First-principles data

| compound | space group | method | D(EF) with spin-orbit interaction [per eV per atom] | cohesive energy including spin-orbit coupling [eV atom⁻¹] |
|---|---|---|---|---|
| Sc3NbPt12 | P4/mmm | DFT (r2SCAN) | 0.48 | 6.01 |